According to r2SCAN on HSE06 geometries, an indium substitutional on gallium adjacent to the gallium vacancy in hexagonal gallium mononitride (charge -1, spin 1, about Cs symmetry, nucleus: In with 4 N at 2.04 to 2.19 Å, part of the defect, 4.57 Å from the atom with the most spin) (remark: the isotropic part lacks core polarization) has an indium-115 isotropic HFC constant of -27.2 MHz and a b(¹¹⁵In) (A∥ = a + 2b) of 1.37 MHz.
At the DFT (r2SCAN) level, the 10 O atoms (those within 4 Å of the defect) at an O vacancy (charge +2; the missing O was bonded to 3 Ga; nearest metals Ga at 2.6 Å, Ga at 2.7 Å, Ga at 2.8 Å, Ga at 3.0 Å and Ga at 3.4 Å) in non-crystalline Ga-Zn oxide of metal composition Ga:Zn = 5:1 (remark: not checked against measurements; a learned potential made the glass; without the cell's charged background, about 0.2 eV higher per unit of positive charge) shows a site-averaged initial-state O 1s CLBE shift relative to the same sites without the defect of -0.03 eV.
According to r2SCAN+rVV10, the reaction SiCl4 → SiCl3* + Cl* (dissociative adsorption) on clean anatase TiO$_2$ (101) surface (1.16 nm² cell) has a length of the new silicon–oxygen bond in the reaction product of 1.61 Å and a length of the new chlorine–titanium bond in the reaction product of 2.25 Å.
At the HSE06 on r2SCAN geometries level, an In atom (bonded to 6 O; 3.04 Å from the defect) at an O vacancy holding one H (charge +1; as H on metal; the missing O was bonded to 4 In; nearest metals In at 2.3 Å, In at 2.4 Å, In at 2.5 Å, In at 2.5 Å and In at 3.0 Å) in In$_2$O$_3$ in the amorphous state (remark: such values missed their lab check, which had only other elements; a learned potential made the glass; the sign means little, as η is near 1) shows a ¹¹⁵In quadrupolar coupling constant C_Q of 182 MHz.
At the r2SCAN with semicore states level, an In atom (bonded to 5 O at 2.01 to 2.30 Å) in amorphous In-Zn oxide (In:Zn = 2:1) (defect-free, quenched sample 4) (remark: such values missed their lab check, which had only other elements; a learned potential made the glass) shows a ¹¹⁵In quadrupolar coupling constant C_Q of -320 MHz.
According to PBEsol ΔSCF on r2SCAN+rVV10 geometries, a Ru atom (bonded to H and 6 C, and to 3 Rh of the surface) of intact adsorbed Ru(EtCp)2 on bare Rh(111) slab (coverage 1.01 per nm²) (remark: not checked against measurements; partly dissociated, with a bond stretched by over 18%; less sure for a transition metal in a compound) has a core-level Ru 3d5/2 binding-energy shift (relative to Ru bonded to 10 C in gaseous Ru(EtCp)2, after adding the adsorbate-free surface's work function) of -0.49 eV.
At the hybrid DFT (HSE06) level, rhodium in an interstitial position in monoclinic hafnium(IV) oxide (space group P2$_1$/c, monoclinic) (charge 0, spin 1/2, about C1 symmetry, nucleus: Hf with 7 O at 2.04 to 2.24 Å, 4.05 Å from the atom with the most spin) (remark: hardly checked against measurements for such a metal; this charge is never the stable one; the isotropic part lacks core polarization) shows an isotropic hyperfine coupling constant of ¹⁷⁷Hf of 6.10 MHz and an axial part (A∥ − A$_{iso}$)/2 of the ¹⁷⁷Hf hyperfine tensor of 0.80 MHz.
According to HSE06-D3(BJ)//r2SCAN+rVV10, the reaction Sn* + F* + CH3COOH(g) → Sn(CH3COO)* + HF(g) at a top Sn atom (originally bonded to 6 F) on SnF4(001) (1.65 nm² cell) (remark: not checked against measurements) has a ΔE of ligand uptake of -0.13 eV.
At the r2SCAN ΔSCF on r2SCAN+rVV10 geometries level, a C atom (bonded to 2 F and C, and to Ga of the surface) of intact adsorbed hexafluorobutadiene on pristine GaAs(110) (coverage 0.74 per nm²) (remark: its lab check passed, but had no case like this) shows an E$_B$(C 1s) (adsorbate-free surface E$_{vac}$ = 0, calibrated to one experimental line) of 293.06 eV.
At the LAK on r2SCAN geometries level, an O atom (bonded to 1 In, 2 Ga and 1 Zn at 1.89 to 2.27 Å) in amorphous In-Ga-Zn oxide (In:Ga:Zn = 2:3:1) (defect-free, quenched sample 8) (remark: such values missed their lab check; a learned potential made the glass) shows an electric quadrupole coupling constant C_Q of the O-17 nucleus of 3.47 MHz.
At the rev-vdW-DF2 level, solid Fe(C5Me5)(C11H11) (C11H11 has SMILES Cc1ccc(C)[c-]2cccc12) (molecular crystal, space group P21/c, 4 formula units per primitive cell) shows a ρ$_{calc}$ of 1.354 g cm⁻³ and a lattice constant along the unique axis of 13.758 Å.
According to rev-vdW-DF2, the (CH3)2NNH2/Co(0001) adsorption system has a vibrational zero-point energy change accompanying adsorption of 0.06 eV, a net adsorbate charge (Bader partitioning of the electron density) of 0.10 e, an adsorbate-induced work function change, one adsorbate per 0.85 nm² of -1.80 eV and a highest harmonic vibrational frequency of the adsorbate of 3353 cm-1.